Computed values

compound & system & theory & remark & jump length across the barrier [Å] & maximum net host-atom displacement Δr$_{max}$ for the jump [Å] & ΔE‡ for that one hop from the shallower to the deeper site (coarser settings) [eV] & hopping barrier for that one jump from its deeper minimum, using coarser settings [eV] \\
\hline
amorphous phase of Na$_{2}$Si$_{2}$O$_{5}$ & one H2 molecule, at one cell's bottleneck, in a ring of 3 Na, 3 Si and 6 O atoms, centred 0.63 Å from the nearest atom of the undisturbed glass, closest contact H to O 1.94 Å & r2SCAN+rVV10 & a learned potential made the glass; bonds of the glass change; the top is approximate, as no saddle converged & 4.4 & 1.1 & 0.25 & 0.84 \\